Simulation summary

- MgY₃Ir₂(110) (P4/mmm), 9.8 Å thick film: r2SCAN+rVV10 γ_surf 1.35 J/m2
- AlGaP2Te4Se4 (P1): DFT-PBEsol ΔH_f -0.15 eV/atom
- Bi₂Sb₄Te₉ (P3m1), neutral Va_Sb center (site 4 of 4), supercell size: 45 atoms, reference: pure elements: BLYP+D3 (remark: doubtful: it includes the strain energy of another functional's geometry) formation energy E_f 1.78 eV
- V₇Pt(100) (I4/mmm), 8.4 Å thick film: MEAM (force field) γ_surf 2.70 J/m2
- V3SiC (Cmcm), P substituting for C, 1 in 6: DFT (r2SCAN) a-axis lattice constant 3.114 Å, b 9.675 Å, lattice parameter c 7.851 Å, avg. dopant–NN distance (6 neighbors) 2.199 Å, volume change per atom 3.229 %
- CdAs₂ (I4₁22), vanadium incorporated on the Cd sublattice, 1 out of 16: DFT-PBEsol (remark: doubtful: the moment doesn't fit the electron count, so bands are partly filled on this k-mesh) total spin moment per cell 2.75 μ_B, largest single-site spin moment (m_max) 2.284 μ_B
- CoPt₂(110) (I4/mmm), 7.6 Å thick film: hybrid DFT (HSE06) net magnetization 1.00 μB/atom
- BiTeSe₄ (P2/m), 2D sheet, 1-layer-thick film: optB86b-vdW work function φ 5.79 eV